DFT results

## As<sub>0.44</sub>Te<sub>0.37</sub>Sb<sub>0.13</sub>Ge<sub>0.06</sub> glass
r2SCAN with HSE06's shift results
remark: a learned potential made the glass; this method failed a lab check: Tauc gap, between like materials
theoretical Tauc gap: 0.724 eV

## Ti<sub>0.9</sub>Bi<sub>0.1</sub>O<sub>1.95</sub> glass
r2SCAN+rVV10 results
remark: a learned potential made the glass
density: 4.556 g/cm³
Young's modulus: 110 GPa
mean coordination of the cations: 5.72
mean bond length: 1.988 Å
formation energy: -3.13 eV/atom

## glassy Zr<sub>0.56</sub>B<sub>0.25</sub>Ir<sub>0.14</sub>Si<sub>0.05</sub>
r2SCAN results
remark: a learned potential made the glass
density: 7.916 g/cm³
formation energy: -0.488 eV/atom

## silicon aluminum oxynitride glass (Al/(Si+Al) = 0.28, N/(N+O) = 0.51)
r2SCAN+rVV10 results
remark: a learned potential made the glass
density: 2.890 g/cm³
Young's modulus: 179 GPa
mean coordination of the cations: 4.09
mean bond length: 1.740 Å
formation energy: -1.98 eV/atom

## ZnSnO<sub>x</sub> glass (Zn:Sn = 54:46)
r2SCAN results
remark: a learned potential made the glass
static dielectric constant: 14.3

## B<sub>0.58</sub>Na<sub>0.18</sub>Si<sub>0.18</sub>Zn<sub>0.06</sub>O<sub>1.38</sub> glass
r2SCAN with HSE06's shift results
remark: a learned potential made the glass
theoretical Tauc gap: 6.32 eV
refractive index at 633 nm: 1.517

## Hf<sub>0.58</sub>Lu<sub>0.42</sub>O<sub>1.79</sub> glass
r2SCAN results
remark: a learned potential made the glass
static dielectric constant: 18.8

## As-Se-Te glass (20 at.% Se and 20 at.% Te, balance As)
a learned potential results
density: 4.744 g/cm³
number density: 33.12 atoms/nm³
mean coordination: 2.63

## amorphous P15Ge5Te45Se35
r2SCAN with HSE06's shift results
remark: a learned potential made the glass
refractive index at 1550 nm: 3.920

## S<sub>0.47</sub>Sb<sub>0.28</sub>Ge<sub>0.2</sub>Te<sub>0.05</sub> glass
r2SCAN+rVV10 results
remark: a learned potential made the glass
density: 4.159 g/cm³
Young's modulus: 23.7 GPa
mean coordination: 2.73
mean bond length: 2.480 Å
formation energy: -0.154 eV/atom

## glassy Ni<sub>0.54</sub>Fe<sub>0.31</sub>B<sub>0.15</sub>
r2SCAN results
remark: a learned potential made the glass
density: 8.127 g/cm³
mean coordination: 12.1
mean bond length: 2.439 Å
formation energy: -0.0179 eV/atom

## InZnO<sub>x</sub> glass (In:Zn = 93:7)
r2SCAN with HSE06's shift results
remark: a learned potential made the glass
refractive index at 633 nm: 2.160